Within PET-MAD-S 1.6 (machine-learned potential), ordered Cd0.2Zn0.8S (space group R3m, No. 160) is found to have a shear modulus (VRH average) of 28.14 GPa, an E_Hill of 74.54 GPa, an elastic stiffness coefficient c11 of 109.4 GPa, an elastic stiffness coefficient c12 of 53.35 GPa, an elastic stiffness coefficient c13 of 44.13 GPa and an elastic stiffness coefficient c33 of 136.8 GPa.
Measurements on CaZrO3 (Pnma) find a Young's modulus of 180 GPa (ceramic). CaZrO3 (space group P4mm, No. 99) was studied in SevenNet-l3i5 (machine-learned potential), where its shear modulus (VRH average) equals 17.60 GPa, its E_Hill equals 49.62 GPa, its elastic stiffness coefficient c11 equals 216.3 GPa, its elastic stiffness coefficient c12 equals 54.43 GPa, its elastic stiffness coefficient c13 equals 82.73 GPa and its elastic stiffness coefficient c33 equals 77.72 GPa.
NaH (space group Fm-3m, No. 225) was studied in MACE-MPA-0 (machine-learned potential), where its shear modulus (VRH average) equals 16.47 GPa, its E_Hill equals 39.93 GPa, its elastic stiffness coefficient c11 equals 41.21 GPa, its elastic stiffness coefficient c12 equals 14.04 GPa, its elastic stiffness coefficient c44 equals 18.74 GPa and its Poisson's ratio (Voigt–Reuss–Hill average) equals 0.212.
Within WC, AlNbO4 (space group P2/c, No. 13) is found to have a shear modulus (VRH average) of 93.85 GPa, an E_Hill of 244.7 GPa, a Poisson's ratio (Voigt–Reuss–Hill average) of 0.304, a polycrystalline longitudinal sound velocity of 8.120 km/s and a speed of sound (shear waves, polycrystal) of 4.312 km/s.
Within EAM (force field), FePtNi2 (space group Pmm2, No. 25) is found to have a shear modulus (VRH average) of 53.35 GPa, an E_Hill of 145.6 GPa, a Poisson's ratio (Voigt–Reuss–Hill average) of 0.364, a polycrystalline longitudinal sound velocity of 4.385 km/s, a speed of sound (shear waves, polycrystal) of 2.024 km/s and a Debye temperature derived from elastic moduli of 298.7 K.
Ba2LiScO4 (space group P4/mmm, No. 123) was studied in SevenNet-0 (machine-learned potential), where its shear modulus (VRH average) equals 38.57 GPa, its E_Hill equals 97.16 GPa, its elastic stiffness coefficient c11 equals 161.5 GPa, its elastic stiffness coefficient c12 equals 41.86 GPa, its elastic stiffness coefficient c13 equals 26.86 GPa and its elastic stiffness coefficient c33 equals 107.5 GPa.
Within PET-MAD-S 1.6 (machine-learned potential), InGa5Sb6 (space group Cm, No. 8) is found to have a shear modulus (VRH average) of 28.58 GPa and an E_Hill of 71.29 GPa.
VIr2NiSi4 (space group P4/mmm) was studied in PET-OMat-S (machine-learned potential), where its shear modulus (VRH average) equals 61.56 GPa, its E_Hill equals 168.0 GPa, its Poisson's ratio (Voigt–Reuss–Hill average) equals 0.365, its polycrystalline longitudinal sound velocity equals 5.402 km/s, its speed of sound (shear waves, polycrystal) equals 2.492 km/s and its Debye temperature derived from elastic moduli equals 358.3 K.